* ScIn3O6 (space group #146): r2SCAN meta-GGA (remark: doubtful) harmonic average of the effective mass of holes over crystal directions 1.949 mₑ
* CdS (space group #194): PET-OMAD-S (machine-learned potential) heat of formation -0.50 eV/atom [measured: CdS (P63mc): formation enthalpy = -144 kJ/mol (298 K)]
* SrSnN2(100) surface (space group #129), 6.0 Å thick film: DFT (PBE) workfunction 3.59 eV
* alpha-cristobalite SiO2 (space group P43212), (001) surface, 8.8 Å film: MACE-MPA-0 (machine-learned potential) γ_surf 1.90 J m⁻² [measured: SiO2 (phase not stated): mean surface energy = 0.287 J/m² (surface free energy in vacuo)]